Relaxed structures from a DFT study of these cases:
- (ethylcyclopentadienyl)(pyrrolyl)ruthenium adsorbed on a full inhibitor layer of aniline (bound by aniline → C6H6N* + ½ H2; 5.4 per nm²) on bare Cu(111)
- the reaction [C6H6N]* + Ru(EtCp)(NC4H4) → EtCp* + [C6H6N]Ru(NC4H4) (Ru(EtCp)(NC4H4) = (ethylcyclopentadienyl)(pyrrolyl)ruthenium) at a full inhibitor layer of aniline (bound by aniline → C6H6N* + ½ H2; 5.4 per nm²) on bare Cu(111)
- (ethylcyclopentadienyl)(pyrrolyl)ruthenium adsorbed on a full inhibitor layer of aniline (bound by aniline → C6H6N* + ½ H2; 5.4 per nm²), less one molecule per cell, on bare Cu(111)
- the reaction Ru(EtCp)(NC4H4) → C11H12NRu* + H* (by C-H scission; Ru(EtCp)(NC4H4) = (ethylcyclopentadienyl)(pyrrolyl)ruthenium) at a full inhibitor layer of aniline (bound by aniline → C6H6N* + ½ H2; 5.4 per nm²), less one molecule per cell, on bare Cu(111)
- the reaction Ru(EtCp)(NC4H4) → Ru(EtCp)* + NC4H4* (Ru(EtCp)(NC4H4) = (ethylcyclopentadienyl)(pyrrolyl)ruthenium) at a full inhibitor layer of aniline (bound by aniline → C6H6N* + ½ H2; 5.4 per nm²), less one molecule per cell, on bare Cu(111)
- the reaction [C6H5N]H* + Ru(EtCp)(NC4H4) → [C6H5N]Ru(NC4H4)* + EtCpH (Ru(EtCp)(NC4H4) = (ethylcyclopentadienyl)(pyrrolyl)ruthenium) at a full inhibitor layer of aniline (bound by aniline → C6H6N* + ½ H2; 5.4 per nm²), less one molecule per cell, on bare Cu(111)

They can include metastable forms and reference structures, such as a clean host or a free molecule. Learned potentials proposed many of the starting structures, and made any amorphous part.

A slab (C59Cu108H61N9Ru), relaxed in r2SCAN+rVV10 with the first 54 atoms held:
238
Lattice="13.0813 0 0 -6.5407 11.3288 0 0 0 32.5" pbc="T T F"
Cu 2.907 0 6
Cu 7.267 0 6
Cu 11.628 0 6
Cu 0.727 1.259 6
Cu 5.087 1.259 6
Cu 9.448 1.259 6
Cu -1.454 2.518 6
Cu 2.907 2.518 6
Cu 7.267 2.518 6
Cu 0.727 3.776 6
Cu 5.087 3.776 6
Cu 9.448 3.776 6
Cu -1.454 5.035 6
Cu 2.907 5.035 6
Cu 7.267 5.035 6
Cu -3.634 6.294 6
Cu 0.727 6.294 6
Cu 5.087 6.294 6
Cu -1.454 7.553 6
Cu 2.907 7.553 6
Cu 7.267 7.553 6
Cu -3.634 8.811 6
Cu 0.727 8.811 6
Cu 5.087 8.811 6
Cu -5.814 10.07 6
Cu -1.453 10.07 6
Cu 2.907 10.07 6
Cu 1.454 0 8.056
Cu 5.814 0 8.056
Cu 10.174 0 8.056
Cu -0.727 1.259 8.056
Cu 3.634 1.259 8.056
Cu 7.994 1.259 8.056
Cu 1.454 2.518 8.056
Cu 5.814 2.518 8.056
Cu 10.174 2.518 8.056
Cu -0.727 3.776 8.056
Cu 3.634 3.776 8.056
Cu 7.994 3.776 8.056
Cu -2.907 5.035 8.056
Cu 1.454 5.035 8.056
Cu 5.814 5.035 8.056
Cu -0.727 6.294 8.056
Cu 3.634 6.294 8.056
Cu 7.994 6.294 8.056
Cu -2.907 7.553 8.056
Cu 1.454 7.553 8.056
Cu 5.814 7.553 8.056
Cu -5.087 8.811 8.056
Cu -0.727 8.811 8.056
Cu 3.634 8.811 8.056
Cu -2.907 10.07 8.056
Cu 1.454 10.07 8.056
Cu 5.814 10.07 8.056
Cu 8.682 0.004 10.065
Cu 6.528 1.211 10.09
Cu 2.172 1.283 10.141
Cu 10.898 1.257 10.098
Cu 4.347 2.502 10.086
Cu 8.715 2.522 10.083
Cu 6.489 3.75 10.092
Cu 10.895 3.747 10.088
Cu 2.183 3.78 10.111
Cu 0.016 5.045 10.078
Cu 4.327 5.007 10.135
Cu 8.745 4.998 10.13
Cu -2.225 6.279 10.095
Cu 2.192 6.318 10.123
Cu 6.56 6.275 10.087
Cu 0.025 7.546 10.133
Cu 4.368 7.542 10.079
Cu -2.193 8.792 10.07
Cu 2.172 8.8 10.079
Cu -0.039 10.045 10.13
Cu 4.386 10.041 10.065
Cu -4.353 10.056 10.115
Cu -6.519 11.321 10.097
Cu -2.229 11.306 10.127
Cu -0.021 2.475 10.158
Cu 8.72 7.545 10.153
Cu 6.538 8.748 10.167
Cu 7.255 4.929 12.047
Cu -1.434 5.04 12.022
Cu -1.442 7.501 12.041
Cu 2.918 10.159 11.978
Cu 11.631 0.007 12.063
Cu 5.085 1.216 12.064
Cu 9.417 1.227 12.084
Cu 7.255 2.447 12.062
Cu 0.715 3.762 12.071
Cu 5.121 6.251 12.054
Cu 3.025 7.663 12.133
Cu 7.261 10.016 12.076
Cu 2.825 0.077 12.202
Cu -1.451 2.531 12.231
Cu 2.957 2.61 12.173
Cu 5.112 3.741 12.241
Cu 9.43 3.666 12.229
Cu 2.846 5.164 12.185
Cu 9.435 6.219 12.244
Cu 0.703 6.302 12.241
Cu -3.616 8.79 12.172
Cu 0.79 8.801 12.179
Cu 5.151 8.82 12.235
Cu -1.552 10.031 12.151
Cu 0.679 11.31 12.234
Cu 0.691 1.24 12.282
Cu 7.275 7.438 12.294
N 3.957 3.321 13.828
N 10.766 3.301 13.846
N 1.884 5.992 13.828
N 3.89 8.599 13.778
N -2.62 9.366 13.835
N 0.55 10.064 13.764
N 1.819 0.749 13.884
H 7.257 4.264 13.901
N 8.366 6.766 13.891
H -2.334 4.306 14.036
H -1.507 6.867 14.001
H 3.404 9.476 13.977
H -0.357 9.639 13.959
H 3.503 4.195 14.09
H 2.325 6.881 14.056
H 7.138 9.654 14.095
H 5.164 0.898 14.212
H 2.276 1.609 14.181
H -3.053 10.227 14.165
H 0.709 3.586 14.251
H 5.113 6.242 14.345
H -4.309 7.624 14.257
H 11.607 0.776 14.376
H 8.34 0.977 14.558
C 7.586 4.646 14.876
C 4.321 2.713 15.041
C 8.136 5.927 14.992
C -1.688 7.369 14.959
C 4.289 8.119 15.035
C -2.258 8.647 14.99
C -5.633 10.11 15.043
C 1.078 10.338 15.044
C 1.514 0.041 15.055
C 4.926 1.456 15.122
C 10.898 2.684 15.098
C 1.548 5.412 15.057
C 0.96 4.149 15.156
C 4.894 6.872 15.211
C 8.207 0.238 15.347
C 11.372 1.376 15.257
H 7.004 2.824 15.827
H 0.42 8.462 15.849
C 7.419 3.813 15.969
H 3.598 9.882 16.048
H -0.92 5.707 16.06
C -1.355 6.695 16.123
C 0.865 9.421 16.081
C 4.048 3.384 16.243
H 3.574 4.355 16.207
H 10.242 4.432 16.152
C 1.833 6.1 16.249
H 2.286 7.081 16.2
H 6.776 8.422 16.158
C 4.044 8.903 16.171
C 7.227 9.403 16.212
C 1.86 0.575 16.308
C 10.626 3.425 16.257
C 8.477 6.351 16.288
C -2.486 9.213 16.254
H -2.941 10.191 16.313
C 5.247 0.903 16.354
H 2.339 1.544 16.354
H 0.238 2.612 16.442
C 0.685 3.593 16.393
H -4.182 7.337 16.423
H -0.825 11.261 16.396
C 11.606 0.858 16.522
C 5.212 6.421 16.483
H 5.677 5.454 16.597
H 5.459 11.185 16.616
C 8.502 0.564 16.663
H 8.899 1.543 16.884
C 7.769 4.248 17.242
C 8.287 5.529 17.39
C -1.57 7.28 17.367
C 4.355 8.444 17.439
C -2.141 8.545 17.418
C 1.176 9.746 17.39
C -5.511 9.947 17.446
C 4.974 1.581 17.536
C 4.372 2.831 17.469
C 10.856 2.904 17.519
C 1.552 5.539 17.484
C -4.933 11.21 17.482
C 0.978 4.278 17.568
C 4.938 7.193 17.607
C 11.362 1.617 17.663
C 1.715 10.992 17.692
H 7.657 3.586 18.09
H 0.986 9.019 18.172
H -1.302 6.745 18.27
H 4.147 9.078 18.294
H 1.887 0.335 18.427
H 4.14 3.386 18.372
H 10.635 3.513 18.389
H 8.573 5.893 18.372
H 1.793 6.1 18.381
H -2.331 9.027 18.371
H 7.385 9.386 18.355
H 5.228 1.129 18.488
H 0.752 3.825 18.527
H 11.564 1.204 18.645
H 5.193 6.826 18.594
H 1.942 11.267 18.716
H 6.033 4.711 19.4
H 6.946 1.684 20.242
C 7.706 2.41 20.492
C 6.178 4.518 20.471
C 7.487 3.818 20.647
H 9.564 1.167 20.677
C 9.089 2.135 20.719
H 5.378 3.833 20.77
H 6.789 6.558 20.903
C 9.739 3.374 21.01
C 8.756 4.41 20.957
H 8.937 5.459 21.138
H 5.068 6.256 21.125
H 10.789 3.504 21.224
C 6.061 5.821 21.251
H 6.225 5.645 22.315
Ru 8.227 2.993 22.514
H 6.138 1.419 23.77
C 6.984 2.047 24.001
N 6.827 3.414 24.136
H 8.724 0.648 24.234
C 8.33 1.652 24.253
C 8.079 3.9 24.466
C 9.037 2.85 24.554
H 8.224 4.952 24.659
H 10.08 2.944 24.811

A slab (C59Cu108H61N9Ru), relaxed in r2SCAN+rVV10 with the first 54 atoms held:
238
Lattice="13.0813 0 0 -6.5407 11.3288 0 0 0 32.5" pbc="T T F"
Cu 2.907 0 6
Cu 7.267 0 6
Cu 11.628 0 6
Cu 0.727 1.259 6
Cu 5.087 1.259 6
Cu 9.448 1.259 6
Cu -1.454 2.518 6
Cu 2.907 2.518 6
Cu 7.267 2.518 6
Cu 0.727 3.776 6
Cu 5.087 3.776 6
Cu 9.448 3.776 6
Cu -1.454 5.035 6
Cu 2.907 5.035 6
Cu 7.267 5.035 6
Cu -3.634 6.294 6
Cu 0.727 6.294 6
Cu 5.087 6.294 6
Cu -1.454 7.553 6
Cu 2.907 7.553 6
Cu 7.267 7.553 6
Cu -3.634 8.811 6
Cu 0.727 8.811 6
Cu 5.087 8.811 6
Cu -5.814 10.07 6
Cu -1.453 10.07 6
Cu 2.907 10.07 6
Cu 1.454 0 8.056
Cu 5.814 0 8.056
Cu 10.174 0 8.056
Cu -0.727 1.259 8.056
Cu 3.634 1.259 8.056
Cu 7.994 1.259 8.056
Cu 1.454 2.518 8.056
Cu 5.814 2.518 8.056
Cu 10.174 2.518 8.056
Cu -0.727 3.776 8.056
Cu 3.634 3.776 8.056
Cu 7.994 3.776 8.056
Cu -2.907 5.035 8.056
Cu 1.454 5.035 8.056
Cu 5.814 5.035 8.056
Cu -0.727 6.294 8.056
Cu 3.634 6.294 8.056
Cu 7.994 6.294 8.056
Cu -2.907 7.553 8.056
Cu 1.454 7.553 8.056
Cu 5.814 7.553 8.056
Cu -5.087 8.811 8.056
Cu -0.727 8.811 8.056
Cu 3.634 8.811 8.056
Cu -2.907 10.07 8.056
Cu 1.454 10.07 8.056
Cu 5.814 10.07 8.056
Cu 8.682 0.004 10.064
Cu 6.528 1.213 10.088
Cu 2.172 1.283 10.141
Cu 10.898 1.257 10.099
Cu 4.347 2.503 10.085
Cu 8.716 2.522 10.085
Cu 10.895 3.746 10.09
Cu 2.183 3.78 10.11
Cu 6.49 3.751 10.094
Cu 0.017 5.045 10.078
Cu 4.326 5.008 10.134
Cu 8.745 4.997 10.13
Cu -2.226 6.278 10.095
Cu 2.192 6.319 10.123
Cu 6.56 6.274 10.089
Cu 0.025 7.546 10.133
Cu 4.368 7.542 10.079
Cu -2.193 8.791 10.069
Cu 2.171 8.801 10.08
Cu -0.039 10.045 10.13
Cu 4.386 10.04 10.064
Cu -4.353 10.055 10.114
Cu -6.518 11.32 10.097
Cu -2.229 11.307 10.125
Cu -0.022 2.475 10.159
Cu 8.72 7.543 10.154
Cu 6.539 8.746 10.168
Cu -1.431 5.039 12.022
Cu -1.443 7.5 12.041
Cu 2.919 10.16 11.977
Cu 11.633 0.008 12.063
Cu 5.084 1.217 12.062
Cu 9.418 1.227 12.084
Cu 7.256 2.449 12.063
Cu 0.716 3.762 12.071
Cu 7.256 4.928 12.054
Cu 5.122 6.251 12.054
Cu 3.025 7.665 12.133
Cu -1.556 10.03 12.145
Cu 7.262 10.014 12.076
Cu 2.824 0.076 12.202
Cu -1.451 2.532 12.238
Cu 2.958 2.609 12.17
Cu 5.116 3.742 12.239
Cu 9.43 3.664 12.235
Cu 2.846 5.164 12.183
Cu 9.437 6.21 12.244
Cu 0.705 6.303 12.242
Cu -3.618 8.786 12.172
Cu 0.787 8.803 12.182
Cu 5.153 8.82 12.233
Cu 0.68 11.316 12.227
Cu 0.691 1.24 12.284
Cu 7.277 7.434 12.298
N 3.96 3.319 13.821
N 1.889 5.99 13.828
N 3.893 8.605 13.774
N -2.619 9.367 13.832
N 0.542 10.075 13.752
N 1.821 0.749 13.885
N 10.761 3.31 13.852
N 8.373 6.741 13.894
H 7.292 4.223 13.954
H -2.332 4.315 14.041
H -1.497 6.872 13.999
H 3.405 9.481 13.975
H -0.375 9.673 13.951
H 3.506 4.194 14.082
H 2.333 6.879 14.056
H 7.138 9.656 14.109
H 5.171 0.898 14.217
H 2.279 1.61 14.178
H -4.3 7.604 14.25
H -3.058 10.226 14.161
H 0.708 3.588 14.252
H 5.121 6.249 14.339
H 11.598 0.786 14.378
H 8.313 0.991 14.574
C 7.599 4.634 14.923
C 4.325 2.717 15.035
C 8.143 5.92 15.011
C -1.681 7.373 14.957
C 4.294 8.125 15.031
C -2.256 8.65 14.987
C 1.08 10.337 15.033
C 1.518 0.047 15.06
C 4.93 1.46 15.124
C 10.891 2.692 15.105
C 1.553 5.411 15.057
C -5.631 10.116 15.054
C 0.961 4.15 15.156
C 4.899 6.878 15.205
C 11.365 1.383 15.261
C 8.197 0.238 15.352
H 0.453 8.438 15.807
H 6.999 2.845 15.926
C 7.417 3.837 16.042
H 3.606 9.888 16.043
H -0.907 5.714 16.059
C -1.346 6.7 16.121
C 0.888 9.398 16.054
C 4.054 3.398 16.232
H 3.585 4.371 16.188
H 10.24 4.44 16.165
C 1.841 6.098 16.248
H 2.299 7.077 16.199
H 6.775 8.437 16.18
C 4.049 8.908 16.168
C -2.489 9.214 16.25
C 7.228 9.416 16.228
C 1.866 0.586 16.309
H 2.347 1.555 16.349
C 10.622 3.432 16.266
C 8.481 6.377 16.295
H -2.951 10.189 16.309
C 5.243 0.912 16.361
H 0.235 2.616 16.443
C 0.685 3.595 16.394
H -4.176 7.366 16.405
H -0.83 11.268 16.408
C 11.599 0.862 16.524
C 5.211 6.425 16.478
H 5.673 5.458 16.592
H 5.451 11.189 16.615
C 8.5 0.543 16.671
H 8.889 1.524 16.903
C 7.752 4.312 17.305
C 8.281 5.592 17.42
C -1.568 7.283 17.364
C 4.353 8.446 17.437
C -2.148 8.544 17.414
C 1.212 9.702 17.364
C 4.968 1.596 17.539
C 4.375 2.851 17.461
C 10.858 2.907 17.526
C 1.558 5.54 17.484
C -5.506 9.965 17.459
C -4.926 11.227 17.487
C 0.979 4.28 17.568
C 4.931 7.193 17.603
C 11.36 1.619 17.667
C 1.736 10.95 17.687
H 1.053 8.957 18.137
H 7.609 3.685 18.176
H -1.299 6.752 18.27
H 4.137 9.077 18.292
H 1.897 0.358 18.429
H 4.155 3.422 18.358
H 10.651 3.52 18.397
H 8.558 5.989 18.391
H 1.8 6.101 18.381
H -2.354 9.016 18.369
H 7.387 9.41 18.371
H 5.216 1.158 18.498
H 0.75 3.831 18.528
H 11.559 1.2 18.647
H 5.177 6.818 18.59
H 1.962 11.198 18.717
H -0.548 10.491 19.188
H 8.714 2.335 19.751
H 6.301 2.803 19.757
C -0.625 10.364 20.257
C 9.086 1.983 20.715
H 10.162 2.165 20.737
H 3.782 2.496 20.654
H -2.818 10.151 20.685
H 8.906 0.908 20.768
C 6.015 2.638 20.785
C -1.799 10.169 21.04
N 0.515 10.311 21.039
C 4.678 2.478 21.258
Ru 5.791 0.665 21.673
H 8.627 3.761 21.847
C 6.909 2.531 21.9
C 8.397 2.689 21.878
C 0.07 10.103 22.331
C -1.35 10.001 22.381
C 4.734 2.265 22.671
H 8.798 2.318 22.825
C 6.107 2.306 23.063
H 0.774 10.005 23.143
H 3.888 2.105 23.322
H -1.956 9.826 23.256
H 6.486 2.175 24.066

A slab (C59Cu108H61N9Ru), relaxed in r2SCAN+rVV10 with the first 54 atoms held:
238
Lattice="13.0813 0 0 -6.5407 11.3288 0 0 0 32.5" pbc="T T F"
Cu 2.907 0 6
Cu 7.267 0 6
Cu 11.628 0 6
Cu 0.727 1.259 6
Cu 5.087 1.259 6
Cu 9.448 1.259 6
Cu -1.454 2.518 6
Cu 2.907 2.518 6
Cu 7.267 2.518 6
Cu 0.727 3.776 6
Cu 5.087 3.776 6
Cu 9.448 3.776 6
Cu -1.454 5.035 6
Cu 2.907 5.035 6
Cu 7.267 5.035 6
Cu -3.634 6.294 6
Cu 0.727 6.294 6
Cu 5.087 6.294 6
Cu -1.454 7.553 6
Cu 2.907 7.553 6
Cu 7.267 7.553 6
Cu -3.634 8.811 6
Cu 0.727 8.811 6
Cu 5.087 8.811 6
Cu -5.814 10.07 6
Cu -1.453 10.07 6
Cu 2.907 10.07 6
Cu 1.454 0 8.056
Cu 5.814 0 8.056
Cu 10.174 0 8.056
Cu -0.727 1.259 8.056
Cu 3.634 1.259 8.056
Cu 7.994 1.259 8.056
Cu 1.454 2.518 8.056
Cu 5.814 2.518 8.056
Cu 10.174 2.518 8.056
Cu -0.727 3.776 8.056
Cu 3.634 3.776 8.056
Cu 7.994 3.776 8.056
Cu -2.907 5.035 8.056
Cu 1.454 5.035 8.056
Cu 5.814 5.035 8.056
Cu -0.727 6.294 8.056
Cu 3.634 6.294 8.056
Cu 7.994 6.294 8.056
Cu -2.907 7.553 8.056
Cu 1.454 7.553 8.056
Cu 5.814 7.553 8.056
Cu -5.087 8.811 8.056
Cu -0.727 8.811 8.056
Cu 3.634 8.811 8.056
Cu -2.907 10.07 8.056
Cu 1.454 10.07 8.056
Cu 5.814 10.07 8.056
Cu 8.67 0.014 10.061
Cu 2.17 1.283 10.141
Cu 6.549 1.253 10.141
Cu 10.887 1.261 10.095
Cu 4.355 2.501 10.081
Cu 8.676 2.523 10.118
Cu 6.503 3.728 10.117
Cu 10.887 3.742 10.09
Cu 2.183 3.777 10.112
Cu 0.017 5.042 10.078
Cu 4.332 4.996 10.136
Cu 8.737 4.99 10.118
Cu -2.226 6.272 10.088
Cu 2.195 6.314 10.126
Cu 6.56 6.268 10.081
Cu 0.028 7.541 10.121
Cu 4.369 7.537 10.077
Cu 8.723 7.545 10.145
Cu -2.192 8.792 10.069
Cu 2.177 8.803 10.07
Cu 4.387 10.039 10.06
Cu -4.352 10.059 10.112
Cu -0.045 10.056 10.115
Cu -6.524 11.322 10.095
Cu -2.224 11.308 10.119
Cu -0.033 2.473 10.165
Cu 6.538 8.744 10.16
Cu 5.064 1.206 12.039
Cu 7.258 4.928 12.032
Cu -1.423 5.034 12.026
Cu 5.122 6.239 12.047
Cu -1.437 7.495 12.027
Cu 2.911 10.165 11.967
Cu 11.629 0.008 12.062
Cu 9.411 1.229 12.059
Cu 0.718 3.751 12.071
Cu 3.02 7.661 12.124
Cu 0.785 8.794 12.134
Cu 7.254 10.013 12.066
Cu 2.815 0.068 12.201
Cu 2.975 2.614 12.172
Cu 5.137 3.719 12.207
Cu 9.429 3.67 12.177
Cu 2.845 5.147 12.186
Cu 9.444 6.209 12.218
Cu -3.615 8.787 12.168
Cu 5.145 8.816 12.224
Cu -1.557 10.03 12.154
Cu 0.671 11.295 12.175
Cu 0.69 1.24 12.285
Cu 11.613 2.527 12.257
Cu 0.713 6.295 12.253
Cu 7.273 7.44 12.275
N 1.92 5.965 13.85
N 3.884 8.597 13.784
N 0.508 10.129 13.775
N 1.823 0.734 13.904
N 4.102 3.313 13.878
N 10.725 3.269 13.89
H 7.379 4.18 13.903
N 8.384 6.739 13.866
N -2.628 9.355 13.865
H -0.307 9.535 13.934
H -2.436 4.276 14.05
H -1.426 6.903 14.023
H 3.412 9.485 13.966
H 3.661 4.199 14.121
H 2.368 6.854 14.064
H 7.152 9.63 14.129
H 5.323 0.907 14.244
H 2.277 1.597 14.196
H -4.292 7.601 14.223
H -3.072 10.214 14.184
H 0.737 3.571 14.291
H 5.109 6.252 14.348
H 11.586 0.77 14.443
H 8.288 1.041 14.522
C 7.627 4.62 14.878
C 8.146 5.919 14.97
C -1.657 7.379 14.982
C 4.283 8.128 15.035
C -2.278 8.637 15.012
C 1.016 10.409 15.027
C 1.501 0.04 15.072
C 4.407 2.683 15.071
C 10.88 2.686 15.145
C 1.582 5.401 15.079
C -5.642 10.104 15.073
C 5.002 1.423 15.152
C 0.985 4.14 15.191
C 4.884 6.878 15.215
C 8.167 0.305 15.315
C 11.362 1.378 15.32
H 7.015 2.848 15.885
H 0.399 8.518 15.857
C 7.419 3.846 16.008
H 3.626 9.902 16.044
H -0.862 5.727 16.074
C -1.332 6.698 16.145
C 0.843 9.481 16.079
H 10.23 4.443 16.198
H 2.312 7.081 16.211
H 6.761 8.434 16.206
C 4.05 8.914 16.175
C 1.819 0.593 16.325
C 4.058 3.319 16.294
C 10.616 3.437 16.306
H 3.613 4.305 16.258
C 1.857 6.101 16.269
C 8.452 6.389 16.259
C -2.579 9.158 16.284
C 7.205 9.418 16.253
H -3.109 10.097 16.348
C 5.149 0.772 16.381
H 2.276 1.571 16.359
C 0.688 3.607 16.434
H -4.216 7.381 16.364
H -1.105 11.055 16.378
H 0.227 2.634 16.488
C 5.189 6.422 16.487
C 8.547 0.618 16.617
C 11.608 0.875 16.586
H 5.649 5.453 16.6
H 5.466 11.204 16.684
H 9.065 1.55 16.802
C 7.712 4.338 17.276
C 8.236 5.619 17.388
C -1.606 7.247 17.394
C -2.245 8.48 17.445
C 4.351 8.45 17.444
C 1.236 9.774 17.361
C 4.209 2.698 17.505
C 1.565 5.557 17.508
C -5.555 9.979 17.487
C -4.988 11.248 17.507
C 4.739 1.389 17.585
C 10.865 2.929 17.571
C 0.976 4.302 17.604
C 4.916 7.191 17.614
C 11.376 1.643 17.726
C 1.815 11.021 17.665
Cu 6.792 1.164 17.81
H 1.139 9.012 18.127
H 7.547 3.728 18.154
H -1.35 6.702 18.295
H 4.158 9.092 18.298
H 1.796 0.405 18.448
H 3.85 3.209 18.393
H 10.667 3.559 18.433
H 8.49 6.031 18.36
H 1.8 6.13 18.4
H -2.536 8.91 18.399
H 7.326 9.432 18.401
H 4.581 0.791 18.482
H 0.729 3.867 18.567
H 5.165 6.817 18.601
H 2.284 11.178 18.63
H 11.613 1.244 18.708
H -0.625 9.705 19.358
N 7.133 1.933 19.637
H -3.014 10.727 19.816
H 9.197 1.455 19.994
H 5.176 2.704 20.05
C 8.264 1.778 20.429
C -0.5 9.9 20.414
C 6.136 2.443 20.461
H 1.64 9.347 20.777
C -2.948 10.63 20.903
Ru 6.7 0.492 21.201
H 1.896 0.596 21.246
H -3.508 9.719 21.15
C 0.702 9.718 21.162
H 3.46 1.42 21.318
C -1.517 10.407 21.282
C 2.932 0.499 21.572
C 7.991 2.194 21.758
C 6.632 2.618 21.778
C 0.44 10.125 22.506
H 8.687 2.198 22.58
H 6.083 3.011 22.619
C -0.924 10.553 22.578
H 2.932 0.403 22.659
H 1.145 10.115 23.323
H -1.419 10.922 23.464
